First-principles data

r2SCAN predicts that Li2RaSnSe4 (100) [I-42m, #121] (7.1 Å thick) has a specific surface energy of 0.36 J/m^2.